Ta2RhPt in Cmmm by PBEsol → computed electronic band gap 0.0 eV
ordered Sc0.2In0.6Al0.2N in R3m, #160 by HISS → computed electronic band gap 2.2 eV
BNH2 in P43212, at 1 GPa by LDA → computed electronic band gap 4.6 eV
Ga2SSeTe in Cm, #8 by DD-RSH-CAM → computed electronic band gap 1.7 eV
indium(II) selenide in C2/m, #12, [100] axis strained uniaxially by -1% by rVV10 (remark: doubtful: it relaxed to a cell whose proportions differ from the given one's by over 8%) → computed electronic band gap 0.7 eV [experiment: unstrained InSe (γ, R3m): band gap = 1.25 eV (single crystal, 298 K, PL peak energy, exfoliated multilayer flake about 20 nm thick, photoluminescence)]
Hf2CoCu3Al2 in P3m1, -0.8% uniaxial strain along [11-20] by HSE06 → computed electronic band gap 0.0 eV
wurtzite tin monocarbide by HSE06 → computed electronic band gap 1.8 eV
pyrite-type SnO2 in Pa-3, +3.38% shear strain between [110] and [001] by HSE12s → computed electronic band gap 3.0 eV [experiment: SnO2 (P42/mnm): band gap = 3.6 eV (n-type)]
GaCoY3S7 in P6_3, #173, moments aligned ferromagnetically by HSE06 → computed electronic band gap 1.9 eV
In3NP2 in P3m1, #156, biaxial ε∥ = -0.8%, (0001) plane by HSE06 → computed electronic band gap 0.0 eV
antifluorite dimagnesium germanide in Fm-3m, #225 by HSE06@PBE → computed electronic band gap 0.5 eV [experiment: band gap = 0.55 eV (polycrystal, thermal gap, extrapolated to 0 K)]
Ni2InSn3 in P42/mcm by HSE06 → computed electronic band gap 0.0 eV
TaZrSrBaO6 in I-4m2, #119 by HSE06 → computed electronic band gap 0.0 eV
ordered TaMo0.5W0.5SiC3 in Cm, #8, biaxial ε∥ = +2.4%, (001) plane by HISS → computed electronic band gap 0.0 eV
neptunium phosphide in P-6m2, #187 by HSE06 → computed electronic band gap 0.0 eV
USb2O6 in P-3m1, #164 by HSE06 → computed electronic band gap 2.4 eV
C2H12F6N6Ti in C2/m, +2.4% biaxial strain in the (001) plane by evGW@r2SCAN → computed electronic band gap 9.1 eV
Bi2SrO6 in P-31m, #162, [11-20] axis strained uniaxially by +3% by GW (G0W0 from r2SCAN) → computed electronic band gap 2.7 eV [experiment: unstrained Bi2SrO6 (P-31m): optical gap = 2.0 eV (diffuse reflectance)]
rocksalt calcia by LDA → computed electronic band gap 3.4 eV [experiment: band gap = 6.9 eV (direct, optical)]
BiLaMg2O6 in R3, #146, R3 ordered phase, 50% dissimilar pairs by HSE06 → computed electronic band gap 1.9 eV
PdGeS in Pca2_1, #29, biaxial ε∥ = -0.75%, (010) plane by HSE06 → computed electronic band gap 0.6 eV
Bi2GeN2O2 in P-3m1, #164 by HSE06 → computed electronic band gap 1.8 eV
kesterite copper zinc tin selenide, shear strain of +4.5% between the [100] and [001] directions by r2SCAN (remark: doubtful: the gap is so narrow that the bands may be crossed or inverted) → computed electronic band gap 0.0 eV [experiment: unstrained Cu2ZnSnSe4 (I-4): band gap = 1.04 eV]
ZnBaSi in P6_3/mmc, #194 by r2SCAN → computed electronic band gap 0.0 eV